Calculated properties

When a neutral Si antisite on the Ge site (Si_Ge) in Ti5Ge2Si (No. 69) (32-atom cell, from the pure elements) is calculated with MACE-MPA-0 (machine-learned potential), the defect formation enthalpy ΔH_f is -0.31 eV. When PtCu2Al (No. 216) is calculated with SOGGA, the N(E) within ~0.2 eV of E_F is 0.323 states/eV per atom and the mean Fermi velocity ⟨v_F⟩ is 9.988 10⁵ m/s. We ran HISS on Ga3Al2N2P3 (010) (No. 8) (7.1 Å film) and found that its calculated smallest valence-to-conduction band gap at the same k-point is 2.880 eV. When a neutral S vacancy (site 6 of 7) in MgZn7S7Te (P1) (32-atom cell, from the pure elements) is calculated with DFT (r2SCAN), the defect formation enthalpy ΔH_f is 4.06 eV.